H/Mo(111) adlayer, θ_H = 9.7 atoms/nm²; rev-vdW-DF2 (remark: this method missed its lab check on pure metals); mean adsorption energy per H atom (H taken from gaseous ½ H2, negative if exothermic): -0.55 eV
layer of atomic H on the ferromagnetic Co(0001) surface, θ_H = 14.7 atoms/nm²; BEEF-vdW on rescaled rev-vdW-DF2 geometries (remark: the same calculation in rev-vdW-DF2 missed its lab check on pure metals); mean adsorption energy per H atom (H taken from gaseous ½ H2, negative if exothermic): -0.28 eV